Computed values

Compound, Symmetry, System, Method, Remark, Substitutional energy [eV]
cubic MgNaRb2F6, "Fm-3m, cubic", "Mg-site Sc, 1 out of 4", PBEsol, -, -6.0
tetragonal Al4GaAs3Sb2, "I-4m2, tetragonal", "Al-site Ge (site 1 of 2), 1 out of 20", r2SCAN, doubtful, 1.7
orthorhombic tungstic oxide (WO3), "Pbcm, orthorhombic", "O-site N (site 1 of 3), 1 out of 24", r2SCAN+rVV10, -, 4.8
tetragonal Hf2Ge, "I4/mcm, tetragonal", "Ge-site As, 1 out of 8", PBEsol+SOC, -, -0.5
Hf6N2O, P-31m, "P substituting for N, 1 in 6", vdW-DF3-opt1, -, 2.7
AlB2-type scandium diboride, "P6/mmm, hexagonal", "Sc-site Sr, 1 out of 8", PBEsol, -, 4.8
tetragonal Cu2CaP2, "I4/mmm, tetragonal", "P-site Cl, 1 out of 18", LDA, doubtful: it includes the strain energy of another functional's geometry, 0.0
cubic CdLiRb2F6, "Fm-3m, cubic", "Li-site K, 1 out of 4", HSE06, -, 1.0